compound; space group; method; ΔHf [eV atom⁻¹]; measured
monoclinic NaPS3; P21, no. 4; HSE06; -0.64; -
NaFe2O2N; P21; HSE06; -1.21; -
hexagonal Na2LiSb; P63/mmc, no. 194; r2SCAN; -0.64; -
cubic HfTaMo4; F-43m, no. 216; PBE; -0.07; -
U3Pd3Sb4; I-43d; PBE; -0.48; -
hexagonal YNi3Cu2; P6/mmm, no. 191; r2SCAN; -0.25; -
hexagonal GeNb3S6; P63/mcm, no. 193; PBE; -1.03; -
tetragonal Tl2CuNiCl6; P4/mmm, no. 123; r2SCAN; -0.99; -
KY2CuSe4; Cmcm; HSE06; -1.74; -
trigonal Li2VS2; P-3m1, no. 164; r2SCAN+rVV10; -1.36; -
NaMnFeF7; C2/c; r2SCAN+U; -2.77; -
ZrPt; P63/mmc; PBE; -0.88; ZrPt (Cmcm): formation enthalpy = -190 kJ/mol, or -0.99 eV/atom